Simulation summary

* LTO La2CuO4, point defect S(O) (6-fold site), 1/16 substitution: DFT-r2SCAN substitution energy 3.5 eV
* HfSnS2Se2 (C2/m), point defect Br(S) (next to 3 Sn), 1/8 substitution: r²SCAN+D3(BJ) calculated widest gap near the Fermi level 0.759 eV, calculated gap between filled and empty levels 0.000 eV